First-principles data

## an extra Li atom in amorphous Al3O3N, Fermi level at mid-gap
HSE06 on r2SCAN geometries results
remark: not checked against measurements; a learned potential made the glass
ground-state charge state: 1 e

## SiH3I on the Si-terminated PtSi(011) surface (axes b < a < c)
detailed balance with unit sticking on rev-vdW-DF2 results
remark: this method missed its lab check on binding energies
log10 of the thermal desorption rate constant k_des in s⁻¹ at 200 °C: 11.0
log10 of the thermal desorption rate constant k_des in s⁻¹ at 300 °C: 11.7
log10 of the thermal desorption rate constant k_des in s⁻¹ at 400 °C: 12.1

## non-crystalline In–Ga–Zn oxide with [In]:[Ga]:[Zn] = 3:1:2, O atom (bonded to 3 In and 1 Zn; 3.24 Å from the defect) at interstitial H (charge -1; as H on metal; nearest metals In at 1.7 Å, Ga at 1.9 Å, Zn at 2.9 Å, Ga at 3.0 Å and Ga at 3.2 Å)
HSE06 on r2SCAN geometries results
remark: such values missed their lab check; a learned potential made the glass; usually not the lowest form at this charge
¹⁷O NMR quadrupolar coupling parameter C_Q: -1.81 MHz

## indium gallium oxide (amorphous, 1 In per 1 Ga), O atom (neighbours Ga at 1.97 Å (which has 5 O), In at 2.10 Å (5 O), In at 2.29 Å (5 O), In at 2.33 Å (5 O)), defect-free, quenched sample 1, rearranged to a lower-energy structure, broadened by 1 eV, energy axis aligned to the experimental ZnO peak
LAK with a full core hole on r2SCAN geometries results
remark: not checked against measurements; a learned potential made the glass
maximum cross-section σ_max of the 1st of 4 O K-edge absorption peaks: 0.82 Mb
σ_peak (O K-edge, 2nd of 4 peaks): 0.88 Mb
σ_peak (O K-edge XAS, peak 3 of 4): 0.71 Mb
O K-edge absorption cross section at the 4th of 4 peaks: 0.73 Mb